Simulation summary

| formula | case | method | remark | ²⁵Mg nuclear quadrupole coupling constant [MHz] | net spin within the atom's Voronoi cell [electrons] |
|---|---|---|---|---|---|
| MgO | sodium-hydrogen pair (Na_Mg–Hᵢ), charge -1, spin 1/2, about C3v symmetry, nucleus: Mg with 6 O at 2.05 to 2.14 Å, 3.45 Å from the atom with the most spin, mean of 6 alike | r2SCAN on HSE06 geometries | this charge is never the stable one | -2.67 | 0.002 |